lutetium molybdate (Lu2Mo3O12) (Pbcn), sodium interstitial / r2SCAN / total magnetic moment of the cell with one extra Na atom relative to the pristine cell: 0.00 μB
MgRuO4 (P2/c), sodium interstitial / r2SCAN / total magnetic moment of the cell with one extra Na atom relative to the pristine cell: 1 μB
Fe3AlSi2 (P4/mmm), sodium interstitial / r2SCAN / total magnetic moment of the cell with one extra Na atom relative to the pristine cell: 8.13 μB
Mg3MoO6 (R3), interstitial Na / r2SCAN / total magnetic moment of the cell with one extra Na atom relative to the pristine cell: 1 μB